## tetragonal Al$_{2}$ScSi (space group I$\bar{4}$m2, tetragonal), neutral Al on the Si site, 36-atom host supercell
PBEsol results
mean density of states in a window of roughly ±0.4 eV centred on E$_{F}$: 0.377 states/eV per atom

## tetragonal CePdSb$_{2}$ (space group P4/nmm, tetragonal), neutral Pd on the Sb site (8-fold site), 32-atom host supercell
PBEsol results
remark: doubtful: the average over energy may be far from the value at the Fermi level itself, and can even change the other way
mean density of states in a window of roughly ±0.4 eV centred on E$_{F}$: 1.982 states/eV per atom

## rhombohedral CuRh$_{3}$Y$_{2}$ (space group R$\bar{3}$m, rhombohedral)
r2SCAN results
mean density of states in a window of roughly ±0.4 eV centred on E$_{F}$: 0.695 states/eV per atom

## monoclinic Sc$_{3}$SeTe$_{2}$ (space group C2/m, monoclinic)
PBEsol results
mean density of states in a window of roughly ±0.4 eV centred on E$_{F}$: 0.641 states/eV per atom

## hexagonal AuBiIn$_{4}$Ni$_{6}$ (space group P$\bar{6}$m2, hexagonal), Sn incorporated on the In sublattice (site 2 of 3), 1 of 12 replaced
r2SCAN results
mean density of states in a window of roughly ±0.4 eV centred on E$_{F}$: 0.519 states/eV per atom

## Hf5Co2Au (space group I4/mcm)
HISS results
mean density of states in a window of roughly ±0.4 eV centred on E$_{F}$: 0.599 states/eV per atom

## cubic GeIrV$_{6}$ (space group Pm$\bar{3}$, cubic), neutral vanadium on the Ge site, 32-atom host supercell
rev-vdW-DF2 results
mean density of states in a window of roughly ±0.4 eV centred on E$_{F}$: 0.981 states/eV per atom

## orthorhombic Sc$_{3}$Te$_{4}$ (space group Cmmm, orthorhombic), neutral vacant Te site (4-fold site), 28-atom host supercell
HSE06 results
mean density of states in a window of roughly ±0.4 eV centred on E$_{F}$: 0.413 states/eV per atom

## trigonal Ir$_{7}$Ru$_{9}$ (space group P3m1, trigonal), Au incorporated on the Ru sublattice (site 8 of 9), Au doping level: 11.1%
r2SCAN results
mean density of states in a window of roughly ±0.4 eV centred on E$_{F}$: 0.882 states/eV per atom

## trigonal C$_{2}$Hf$_{2}$NTi (space group P3m1, trigonal), neutral vacant C site (next to 3 Hf and 3 Ti), 24-atom host supercell
r2SCAN results
mean density of states in a window of roughly ±0.4 eV centred on E$_{F}$: 0.256 states/eV per atom

## Y3Ir2In4 (space group P-6), neutral Ir-on-Y antisite, 27-atom cell
GAM results
mean density of states in a window of roughly ±0.4 eV centred on E$_{F}$: 0.575 states/eV per atom

## tetragonal Mo$_{4}$Pd$_{4}$VW$_{7}$ (space group I4mm, tetragonal)
PBEsol results
remark: doubtful: the average over energy may be far from the value at the Fermi level itself, and can even change the other way
mean density of states in a window of roughly ±0.4 eV centred on E$_{F}$: 0.721 states/eV per atom